Simulation summary

Crystal; Symmetry; System; Functional; Remark; Result
AcTaO4; P21/c; (120) surface; r²SCAN; -; surface energy σ 0.71 J m-2
MnAuS2; P63/mmc; double counting: fixed, kelvin: 600; r2SCAN+DMFT at 600 K with a fixed double counting, paramagnetic; -; DMFT bandgap Eg in the PM phase 0.0 eV
Th2HfC2Se2; I4/mmm; -; r²SCAN; -; mean atomic volume 20.2 Å³ per atom
TiTa2CN2; P63/mmc; Cu at infinite dilution; r²SCAN; -; "enthalpy of dissolution per Cu atom 2.20 eV; enthalpy of solution of Cu at saturation 2.20 eV; lattice volume change per dissolved copper atom 0.5 Å3; ΔH_sol(saturation) − ΔH_sol(elemental reference) 0.00 eV"
BeSi4O9; Cc; -; a search for surface states (r2SCAN); -; "computed extent of unoccupied surface states into the band gap 0.07 eV; computed intrusion of filled surface bands into the bulk gap 0.00 eV; computed energy range of the band gap covered by surface states 0.07 eV"
HgGeF6; R-3; -; r2SCAN+rVV10; -; "density ρ 6.25 g cm⁻³; ΔE vs. competing phases -81 meV/atom; atomization energy per atom 3.58 eV atom⁻¹"
reidite-type HfSiO4; -; interstitial Na atom; r2SCAN, against HSE06's band edges; -; "EC − ED 0.90 eV; acceptor CTL w.r.t. VBM 6.02 eV; depth ΔE of the deepest defect level from the closer of Ec and Ev 0.90 eV"
InTi2OTe2; P4/mmm; -; r²SCAN; -; B0 49 GPa
cubic Laves phase LuCo2; Fd-3m; -; r²SCAN; -; "transport spin polarization (negative if minority spins dominate) 43 %; ωp,min over all directions 3.47 eV; largest principal value of the plasma frequency tensor 3.47 eV; ρ × λ 13.2 10⁻¹⁶ Ω m²; product of bulk resistivity and mean free path along the most favourable axis 13.2 10⁻¹⁶ Ω m²; worst-axis ρλ product 13.2 10⁻¹⁶ Ω m²"
(11-20)-oriented Ti2Ru5OsAl4 surface; P-3m1; -; r²SCAN; on (11−20), next to Os, Ru and Ti; "dissociation barrier of adsorbed N2 (r2SCAN) 1.13 eV; transition-state energy ETS for dissociative adsorption of N2 (r²SCAN) -0.46 eV"
SrTh13RuS13; Cmcm; -; r2SCAN+rVV10; -; "density ρ 9.19 g cm⁻³; ΔE vs. competing phases 18 meV/atom; atomization energy per atom 6.66 eV atom⁻¹; density of states at the Fermi level 0.59 per eV per atom"
Mg4In4SiTe12; P3; -; r2SCAN+rVV10; -; B0 27 GPa